First-principles data

Task: estimate the G₀W₀@r2SCAN (with r2SCAN's spin-orbit coupling added) result for ordered CdTe0.5Se0.5 [P-4m2].
Answer: calculated excess of the least direct gap over the band gap by G0W0 with spin-orbit coupling 0.00 eV

Q: What does G₀W₀@r2SCAN (with r2SCAN's spin-orbit coupling added) give for ScInS2 [R-3m]?
A: The calculated excess of the least direct gap over the band gap by G0W0 with spin-orbit coupling is 1.43 eV.

Q: What does G₀W₀@r2SCAN (with r2SCAN's spin-orbit coupling added) give for cubic lead titanate [Pm-3m]?
A: The calculated excess of the least direct gap over the band gap by G0W0 with spin-orbit coupling is 0.02 eV.